First-principles data

According to HISS, an O vacancy with added H and OH near the interface of SiO2 on Si0.5Ge0.5(001) strained to Si (0.3 Å from interface 1 on the Si<sub>0.5</sub>Ge<sub>0.5</sub> side) (remark: one site in one model; a lower structure may be missing; not checked against measurements) has a binding energy (positive if bound) relative to a free H atom and a free OH radical (charge 0 before and after) of 6.66 eV, a binding energy (positive if bound) relative to a free H atom and a free OH radical (Fermi level at the VBM of Si0.5Ge0.5) of 6.66 eV, a binding energy (positive if bound) relative to a free H atom and a free OH radical (Fermi level at mid-gap of Si0.5Ge0.5) of 6.66 eV and a binding energy (positive if bound) relative to a free H atom and a free OH radical (Fermi level at the CBM of Si0.5Ge0.5) of 6.66 eV.
At the r2SCAN meta-GGA level, an O vacancy with added H and OH near the interface of SiO2 on Si(001) (model 3) (d<sub>int</sub> = 0.4 Å (in a-SiO<sub>2</sub>, from interface #1)) (remark: one site in one model; a lower structure may be missing; its depth differs with its charge; not checked against measurements) shows a binding energy (positive if bound) relative to a free H atom and a free OH radical (charge +2 before and after) of 7.88 eV, a binding energy (positive if bound) relative to a free H atom and a free OH radical (charge 0 before and after) of 6.74 eV, a binding energy (positive if bound) relative to a free H atom and a free OH radical (Fermi level at the VBM of Si) of 6.74 eV, a binding energy (positive if bound) relative to a free H atom and a free OH radical (Fermi level at mid-gap of Si) of 6.74 eV and a binding energy (positive if bound) relative to a free H atom and a free OH radical (Fermi level at the CBM of Si) of 6.74 eV.